DFT results

tetragonal Ag2ZnSiTe4 (I-42m, No. 121), temperature: 300; Boltzmann equation in PBEsol; mean width of the phonons, as a share of their frequency, at 300 K by the Boltzmann equation in PBEsol 3.46 %; share of the lattice thermal conductivity that is tunnelling between modes at 300 K by the Boltzmann equation in PBEsol 5.97 %